Computed values

CdZnO2 [Pna21], (010) surface, 6.9 Å film
functional: r2SCAN+D3(BJ)-ATM
computed band gap: 1.22 eV

Ga6P5As [C2, #5]
functional: DSH
computed band gap: 2.24 eV

Pb3STeSe [C2, #5]
functional: evGW0@r2SCAN
computed band gap: 0.64 eV

MgNi5 intermetallic [Cmmm, #65], (010) facet, 10.7 Å thick layer
functional: SOGGA
computed band gap: 0.00 eV

Zr4NbZn5 intermetallic [P4/mmm, #123], (110) facet, 7.1 Å thick layer
functional: optB88-vdW
computed band gap: 0.00 eV

trititanium tetranitride [Pnma, #62]
functional: DFT-LDA
remark: doubtful: the gap is so narrow that the bands may be crossed or inverted
computed band gap: 0.06 eV
measured: Ti3N4 (phase not stated): optical gap 0.93 eV

germanium ditelluride [I-42d, #122], (110) facet, 10.3 Å thick layer
functional: GW (G0W0@r2SCAN)
computed band gap: 1.07 eV
measured: GeTe2 (cubic): optical gap 0.7 eV (film, annealed at 200 °C, crystallised, some Te-Te bonds, Tauc plot)

ScZrPtPd intermetallic [F-43m, #216]
functional: HSE06 hybrid DFT
computed band gap: 0.00 eV